{"formula": "LaSc2Co9", "sg": "R-3m", "xc": "r²SCAN", "density of electronic states at ε_F [per eV per atom]": 0.99}
{"formula": "Rb2AgHgF6", "sg": "Fm-3m, cubic", "xc": "r²SCAN", "density of electronic states at ε_F [per eV per atom]": 0.22}
{"formula": "Sc3HfIr12", "sg": "P4/mmm, tetragonal", "xc": "r²SCAN", "density of electronic states at ε_F [per eV per atom]": 1.05}
{"formula": "Y2Zn16Ga", "sg": "R3m", "xc": "r²SCAN", "density of electronic states at ε_F [per eV per atom]": 0.18}
{"formula": "PtAgBi", "sg": "F-43m", "xc": "r²SCAN", "density of electronic states at ε_F [per eV per atom]": 0.39}
{"formula": "ZnCrN2", "sg": "I-42d", "xc": "r²SCAN", "density of electronic states at ε_F [per eV per atom]": 0.10}
{"formula": "MgPt5Te", "sg": "P4/mmm", "xc": "r²SCAN", "density of electronic states at ε_F [per eV per atom]": 0.18}
{"formula": "BiPt3O8", "sg": "P63mc, hexagonal", "xc": "r²SCAN", "density of electronic states at ε_F [per eV per atom]": 0.19}
{"formula": "Nb6Mo5Cu", "sg": "Immm", "xc": "r²SCAN", "density of electronic states at ε_F [per eV per atom]": 0.68}
{"formula": "EuHg5", "sg": "Cmmm, orthorhombic", "xc": "r²SCAN", "density of electronic states at ε_F [per eV per atom]": 0.49}
{"formula": "Hf4PtGe", "sg": "P4/mcc, tetragonal", "xc": "r²SCAN", "density of electronic states at ε_F [per eV per atom]": 0.83}
{"formula": "Sr2Pd4Sb3As", "sg": "P-4m2, tetragonal", "xc": "r²SCAN", "density of electronic states at ε_F [per eV per atom]": 0.43}